DFT results

a single Rh atom adsorbed on Ir(111) was studied in r2SCAN+rVV10 (remark: this method missed its lab check on barriers), where its Ea for hopping along the fast-diffusion direction equals 0.222 eV.
Within r2SCAN+rVV10, a single Ru adatom on the Co(0001) surface whose outermost layer is one-quarter Bi (remark: not checked against measurements; the search for paths was incomplete; the adatom is metastable, as it's lower once it enters or rearranges the surface; the added element's arrangement is assumed) is found to have an Ea for hopping along the fast-diffusion direction of 0.525 eV and an Ea (exchange mechanism, adatom with surface atom) of 0.535 eV.
Within r2SCAN+rVV10 in VASP, a single O atom adsorbed on Al(111) (remark: this method missed its lab check on barriers) is found to have an Ea for hopping along the fast-diffusion direction of 0.897 eV.
Within RPBE, a single W adatom on Ta(110) with Si in a quarter of its top layer (remark: not checked against measurements; the adatom is metastable, as it's lower once it enters or rearranges the surface; the added element's arrangement is assumed) is found to have an Ea for hopping along the fast-diffusion direction of 1.643 eV.
Within rev-vdW-DF2, Pt_1 on clean AlN(10-10) (remark: the same calculation in r2SCAN+rVV10 missed its lab check on barriers) is found to have an Ea for hopping along the fast-diffusion direction of 0.723 eV and a hopping diffusion barrier along the second easiest direction of 1.449 eV.
Within DFT-PBEsol, a single Mg atom adsorbed on Cu(100) (remark: the same calculation in r2SCAN+rVV10 missed its lab check on barriers) is found to have an Ea for hopping along the fast-diffusion direction of 0.282 eV.
Within r2SCAN+rVV10, a single Cu adatom on the Ru(0001) surface whose outermost layer is one-quarter Cr (remark: not checked against measurements; the added element's arrangement is assumed) is found to have an Ea for hopping along the fast-diffusion direction of 0.295 eV.
Within RPBE, a single Pd adatom on a pseudomorphic Pd monolayer on W(110) (remark: not checked against measurements; the added element's arrangement is assumed) is found to have an Ea for hopping along the fast-diffusion direction of 0.251 eV.
Zr_1 on clean TiN(100) was studied in r2SCAN+rVV10 (remark: this method missed its lab check on barriers; the program warned about an electronic state), where its Ea for hopping along the fast-diffusion direction equals 0.273 eV.
Within r2SCAN+rVV10, a single Co adatom on 4H-SiC(0001), with one H on each top Si atom (remark: this method missed its lab check on barriers) is found to have an Ea for hopping along the fast-diffusion direction of 0.736 eV.
Within r2SCAN+rVV10, an isolated Pd adatom on H-passivated Si(111) with one H per top-layer Si atom (remark: this method missed its lab check on barriers; it lies within the top layers, so is no ordinary adatom) is found to have an Ea for hopping along the fast-diffusion direction of 0.482 eV.
a single Cu adatom on bare RuO2(110) was studied in RPBE (remark: the same calculation in r2SCAN+rVV10 missed its lab check on barriers; the slab's magnetism may be an artefact), where its Ea for hopping along the fast-diffusion direction equals 0.217 eV and its hopping diffusion barrier along the second easiest direction equals 0.722 eV.
Within DFT-PBEsol, a single Mo atom adsorbed on Hf(0001) (remark: the same calculation in r2SCAN+rVV10 missed its lab check on barriers; functionals disagree on its spin) is found to have an Ea for hopping along the fast-diffusion direction of 0.288 eV.
a single Cl adatom on Ni(111) was studied in RPBE (remark: the same calculation in r2SCAN+rVV10 missed its lab check on barriers), where its Ea for hopping along the fast-diffusion direction equals 0.129 eV.
a single Rh adatom on Rh(111) with Ge in a quarter of its top layer was studied in DFT-PBEsol (remark: not checked against measurements; the added element's arrangement is assumed), where its Ea for hopping along the fast-diffusion direction equals 0.637 eV and its Ea (exchange mechanism, adatom with surface atom) equals 1.121 eV.
Within RPBE, a single Cu adatom on one layer of pseudomorphic Ta on Mo(110) (remark: not checked against measurements; the added element's arrangement is assumed) is found to have an Ea for hopping along the fast-diffusion direction of 0.245 eV.